Task: estimate the r2SCAN result for copper monosulfide (P6₃mc, no. 186).
Answer: ρλ along the worst axis 9.60 ×10⁻¹⁶ Ω m²

Task: estimate the r2SCAN+U result for KCoFe(PO₄)₂ (P2₁/c, no. 14).
Answer: minimum phosphorus–oxygen bond distance d_min 1.53 angstrom, minimum iron–oxygen bond distance d_min 1.91 angstrom, minimum cobalt–oxygen bond distance d_min 2.02 angstrom and minimum potassium–oxygen bond distance d_min 2.77 angstrom